Crystal  Space group  Case  Functional  Remark  Result
AgCu₂Mg₃  P4/mmm, no. 123  -  r²SCAN+SOC  -  average DOS within approximately ±0.2 eV of the Fermi level 0.308 states/eV per atom
FeMnTa₂  P4/mmm, no. 123  -  rVV10  -  average DOS within approximately ±0.2 eV of the Fermi level 0.658 states/eV per atom; mean Fermi speed 3.672 10⁵ m/s; DOS spin polarization near E_F 58.73 %; maximum local spin moment 0.969 μ_B
Rh₃Sn(111) surface  Pm-3m, no. 221  thickness t = 11.3 Å  DFT (r2SCAN)  -  average DOS within approximately ±0.2 eV of the Fermi level 0.959 states/eV per atom
Cr₂O₆Y(10-11) surface  P-31m, no. 162  thickness t = 12.7 Å  DFT (PBEsol)  -  average DOS within approximately ±0.2 eV of the Fermi level 0.390 states/eV per atom; DOS spin polarization near E_F 99.17 %; maximum local spin moment 1.600 μ_B
CSi₈Sn  R3m, no. 160  -  hybrid DFT (HSE06)  doubtful  average DOS within approximately ±0.2 eV of the Fermi level 0.088 states/eV per atom
Ir₃Pt  I4/mmm, no. 139  -  vdW-DF2  -  average DOS within approximately ±0.2 eV of the Fermi level 1.094 states/eV per atom; mean Fermi speed 4.766 10⁵ m/s
HfSi₂TaW₂  Fmm2, no. 42  -  DFT (r2SCAN)  -  average DOS within approximately ±0.2 eV of the Fermi level 0.673 states/eV per atom
BRu(010) surface  Immm, no. 71  thickness t = 7.4 Å  r²SCAN+SOC  -  average DOS within approximately ±0.2 eV of the Fermi level 0.563 states/eV per atom